Calculated properties

| Compound | Space group | Case | Functional | Remark | Result |
|---|---|---|---|---|---|
| one Mo atom incorporated in the a-SiC:H network with 42% H | - | Fermi level at the middle of the band gap | r2SCAN+rVV10 on r2SCAN geometries | not checked against measurements; the glass is a bond-switching model; no lower charge was tried | q of the most stable charge state 0.00 e |
| an extra Cu atom in amorphous La2O3 | - | Fermi level at mid-gap | PBEsol on r2SCAN geometries | not checked against measurements; a learned potential made the glass | q of the most stable charge state 1 e |
| an extra Al atom in hydrogenated amorphous silicon carbonitride (SiCN:H) with 39% H | - | Fermi level at mid-gap | DD-PBE0 on r2SCAN geometries | not checked against measurements; the glass is a bond-switching model | q of the most stable charge state 1 e |
| zinc interstitial in amorphous Ta₂O₅ | - | Fermi level at the middle of the band gap | HSE06 on r2SCAN geometries | not checked against measurements; a learned potential made the glass | q of the most stable charge state 2 e |
| Cu atom dissolved interstitially in amorphous SiOCN with 11% H content | - | Fermi level at the middle of the band gap | PBEsol on r2SCAN geometries | not checked against measurements; the glass is a bond-switching model | q of the most stable charge state 1 e |
| GaAs | F4̄3m | substitutional Mg on the Ga site at the As core of the Lomer edge dislocation, Burgers vector 1/2⟨110⟩, line along ⟨110⟩, glide plane (001), core structure: 5/7 ring, one defect per 16.0 Å of line | HSE06 on r2SCAN geometries | not checked against measurements; the crystal between the cell's cores is strongly sheared | stable q (core site, E_F 47% of the way from VBM to CBM) -1 e; stable q (bulk site, E_F 47% of the way from VBM to CBM) -1 e |
| Si | Fd3̄m | O_i at the core of the undissociated 60° dislocation, Burgers vector 1/2⟨110⟩, line along ⟨110⟩, glide plane (111), core structure: glide set, with a 5/7 ring and its core atoms paired along the line, one defect per 15.4 Å of line | HSE06 on r2SCAN geometries | not checked against measurements | most stable charge state at the dislocation core with the Fermi level at mid-gap 0.00 e; stable q (bulk site, E_F − E_V = E_g/2) 0.00 e |
| added zinc atom in sp²-hybridized amorphous BN | - | Fermi level at the middle of the band gap | DD-PBE0 on r2SCAN geometries | not checked against measurements; the glass is a bond-switching model; no lower charge was tried | q of the most stable charge state 0.00 e |
| ruthenium interstitial in amorphous Si₃N₄ | - | Fermi level at the middle of the band gap | HSE06 on r2SCAN geometries | not checked against measurements; a learned potential made the glass; the guest binds to a flaw of the glass in some cells | q of the most stable charge state 0.00 e |
| zinc interstitial in amorphous MgAl₂O₄ | - | Fermi level at the middle of the band gap | r2SCAN+rVV10 on r2SCAN geometries | not checked against measurements; a learned potential made the glass | q of the most stable charge state 2 e |
| an extra Co atom in amorphous TiO2 | - | Fermi level at mid-gap | PBEsol on r2SCAN geometries | not checked against measurements; a learned potential made the glass | q of the most stable charge state 2 e |
| interstitial Mo in organosilicate glass (SiCOH) with a methyl-to-Si ratio of 1 | - | Fermi level at the middle of the band gap | DFT-r2SCAN | not checked against measurements; the glass is a bond-switching model; a higher charge may be more stable | q of the most stable charge state 1 e |
| lithium interstitial in amorphous La₂Si₂O₇ | - | Fermi level at the middle of the band gap | HSE06 on r2SCAN geometries | not checked against measurements; a learned potential made the glass | q of the most stable charge state 1 e |
| an extra Pb atom in amorphous Si3N4 | - | Fermi level at mid-gap | HSE06 on r2SCAN geometries | not checked against measurements; a learned potential made the glass; no lower charge was tried; the guest binds to a flaw of the glass in some cells | q of the most stable charge state 0.00 e |
| copper interstitial in amorphous Al₃O₃N | - | Fermi level at the middle of the band gap | DD-PBE0 on r2SCAN geometries | not checked against measurements; a learned potential made the glass | q of the most stable charge state 1 e |
| Mg interstitial in hydrogenated amorphous silicon nitride (a-SiN:H, 20 at.% H) | - | Fermi level at the middle of the band gap | DFT-r2SCAN | not checked against measurements; the glass is a bond-switching model; no lower charge was tried; the guest binds to a flaw of the glass in some cells | q of the most stable charge state 0.00 e |
| extra Na atom in phosphosilicate glass with one P to eight Si | - | Fermi level at the middle of the band gap | DFT-r2SCAN | not checked against measurements; the glass is a bond-switching model | q of the most stable charge state 1 e |
| lithium interstitial in amorphous In₂O₃ | - | Fermi level at the middle of the band gap | HSE06 on r2SCAN geometries | not checked against measurements; a learned potential made the glass | q of the most stable charge state 1 e |
| an extra Al atom in amorphous TeO2 | - | Fermi level at mid-gap | DFT-r2SCAN | not checked against measurements; a learned potential made the glass | q of the most stable charge state 3 e |
| an extra Na atom in amorphous Y2O3 | - | Fermi level at mid-gap | HSE06 on r2SCAN geometries | not checked against measurements; a learned potential made the glass | q of the most stable charge state 1 e |
| an extra Mo atom in hydrogenated amorphous carbon (a-C:H) with 36% H | - | Fermi level at mid-gap | DFT-r2SCAN | not checked against measurements; the glass is a bond-switching model; no lower charge was tried; an electronic state is unsure | q of the most stable charge state 0.00 e |
| potassium interstitial in amorphous MgAl₂O₄ | - | Fermi level at the middle of the band gap | HSE06 on r2SCAN geometries | not checked against measurements; a learned potential made the glass | q of the most stable charge state 1 e |
| sodium interstitial in amorphous Al₃O₃N | - | Fermi level at the middle of the band gap | PBEsol on r2SCAN geometries | not checked against measurements; a learned potential made the glass | q of the most stable charge state 1 e |
| amorphous SiO₂ with one OH group to six Si, containing one interstitial Zn atom | - | Fermi level at the middle of the band gap | r2SCAN+rVV10 on r2SCAN geometries | not checked against measurements; the glass is a bond-switching model; no lower charge was tried | q of the most stable charge state 0.00 e |
| copper interstitial in amorphous GeSe | - | Fermi level at the middle of the band gap | HSE06 on r2SCAN geometries | not checked against measurements; a learned potential made the glass; no lower charge was tried | q of the most stable charge state 1 e |
| aluminum interstitial in amorphous Al₂SiO₅ | - | Fermi level at the middle of the band gap | r2SCAN+rVV10 on r2SCAN geometries | not checked against measurements; a learned potential made the glass | q of the most stable charge state 3 e |
| zinc interstitial in amorphous Al₂O₃ | - | Fermi level at the middle of the band gap | r2SCAN+rVV10 on r2SCAN geometries | not checked against measurements; a learned potential made the glass | q of the most stable charge state 2 e |
| interstitial Zn in organosilicate glass (SiCOH) with a methyl-to-Si ratio of 1 | - | Fermi level at the middle of the band gap | DD-PBE0 on r2SCAN geometries | not checked against measurements; the glass is a bond-switching model; no lower charge was tried | q of the most stable charge state 0.00 e |
| an extra Ba atom in fluorosilicate glass (SiOF) with 7% F | - | Fermi level at mid-gap | DD-PBE0 on r2SCAN geometries | not checked against measurements; the glass is a bond-switching model | q of the most stable charge state 2 e |
| indium interstitial in amorphous InGaZnO₄ | - | Fermi level at the middle of the band gap | DD-PBE0 on r2SCAN geometries | not checked against measurements; a learned potential made the glass | q of the most stable charge state 3 e |
| added lanthanum atom in sp²-hybridized amorphous BN | - | Fermi level at the middle of the band gap | HSE06 on r2SCAN geometries | not checked against measurements; the glass is a bond-switching model | q of the most stable charge state 1 e |
| a-SiOₓ with x = 1.75 and one extra Al atom | - | Fermi level at the middle of the band gap | DD-PBE0 on r2SCAN geometries | not checked against measurements; the glass is a bond-switching model | q of the most stable charge state 1 e |